Formula	Space group	System	Method	Remark	Electronic DOS in a window of about ±0.4 eV centered on the Fermi energy [states/eV per atom]
Sn2Te3	R-3m, #166	-	r2SCAN	-	0.439
Mo3TaTi2	P3m1, #156	neutral titanium antisite on the tantalum site, 36-site supercell	r2SCAN+SOC	-	0.995
1T-platinum diselenide	P-3m1, #164	magnesium substitutional on platinum, sublattice concentration 1/9	GFN1-xTB (tight binding)	-	0.286
SnGe2Si2C	Cm	-	LDA	-	0.178
TiZr3N4	Cmmm, #65	-	HSE06	-	0.310
Ga5Ni	I4/mcm, #140	manganese substitutional on nickel, sublattice concentration 1/4	r2SCAN	doubtful	0.362
V2W	I4/mmm	Ti substituting for V, 1 in 18	GAM	-	1.245
Pt3RhBa8	R-3m, #166	neutral vacant barium site (next to 2 Pt and 1 Rh), 24-site supercell	r2SCAN+D3(BJ)-ATM	-	0.613
WHfSi	Pnma, #62	tantalum substitutional on hafnium, sublattice concentration 1/8	AM05	-	0.441
Au2YMg2	I4/mmm, #139	gallium substitutional on gold, sublattice concentration 1/10	PBEsol	-	0.506
Al5Ni4Ru	P4/m, #83	neutral vacant aluminum site (8-fold site), 30-site supercell	PBEsol	-	0.470
Hf6Ir5Rh	P-1	neutral Hf interstitial, 24-atom cell	OFR2	-	0.508
Ni7Sc3P4	C2/m, #12	-	rMS-RPBEl	-	0.589
Cu6ZnGa	P-6m2	-	HSE06	-	0.238
SnGaZr4N2	P-6m2, #187	neutral zirconium antisite on the gallium site, 32-site supercell	HSE06	-	0.372
In2RhIr	Fm-3m, #225	gold substitutional on iridium, sublattice concentration 1/8	r2SCAN	-	0.511